K2SrNpF8 (space group Pmmm) by r²SCAN shifted to the HSE06 gap => refractive index na at 589 nm 1.47, refractive index along the b axis at 589 nm 1.47, n (E ∥ c, λ = 589 nm) 1.49
BaAtF (space group P4/nmm) by r²SCAN shifted to the HSE06 gap + SOC => no(589 nm) 2.11, n (E ∥ c, λ = 589 nm) 2.08
KRhO2 (space group R-3m) by r²SCAN shifted to the HSE06 gap => no(589 nm) 2.52, n (E ∥ c, λ = 589 nm) 2.11
LaBiO2S (space group P3m1) by r²SCAN shifted to the HSE06 gap => no(589 nm) 2.64, n (E ∥ c, λ = 589 nm) 2.68
NaNpOsO6 (space group P-31c) by r²SCAN shifted to the HSE06 gap => no(589 nm) 2.98, n (E ∥ c, λ = 589 nm) 2.28
C8H12CoN2O4S (space group Pmc21) by r²SCAN+rVV10 shifted to the HSE06 gap => refractive index na at 589 nm 1.69, refractive index along the b axis at 589 nm 1.62, n (E ∥ c, λ = 589 nm) 1.62
La3AgGeSe7 (space group P63) by r²SCAN+rVV10 shifted to the HSE06 gap => no(589 nm) 3.05, n (E ∥ c, λ = 589 nm) 3.01
RbCuMnSe2 (space group I-4m2) by r²SCAN shifted to the HSE06 gap => no(589 nm) 2.65, n (E ∥ c, λ = 589 nm) 2.43
LiZr2N3 (space group Immm) by r²SCAN shifted to the HSE06 gap => refractive index na at 589 nm 3.31, refractive index along the b axis at 589 nm 3.10, n (E ∥ c, λ = 589 nm) 3.02
LiTlNiF6 (space group P42nm) by r²SCAN+U shifted to the HSE06 gap => no(589 nm) 1.61, n (E ∥ c, λ = 589 nm) 1.65
Rb2Sn2BiAs (space group P3m1) by r²SCAN+rVV10 shifted to the HSE06 gap => no(589 nm) 4.49, n (E ∥ c, λ = 589 nm) 3.21
SrFe(PO4)2 (space group P-1) by r²SCAN+U shifted to the HSE06 gap => RI at 589 nm (57° from the c axis) 1.24, refractive index at 589 nm in a direction 34° from the b axis 1.65, index of refraction at 10° to the a-axis for a wavelength of 589 nm 2.07
TiTaVO6 (space group P42nm) by r²SCAN+U shifted to the HSE06 gap => no(589 nm) 2.37, n (E ∥ c, λ = 589 nm) 2.48
SrGeSeO6 (space group P312) by r²SCAN shifted to the HSE06 gap => no(589 nm) 1.84, n (E ∥ c, λ = 589 nm) 1.80
NaPmTe2 (space group R-3m) by r²SCAN+rVV10 shifted to the HSE06 gap => no(589 nm) 3.11, n (E ∥ c, λ = 589 nm) 2.79
Na3BiCl6 (space group R-3) by r²SCAN shifted to the HSE06 gap + SOC => no(589 nm) 1.87, n (E ∥ c, λ = 589 nm) 1.92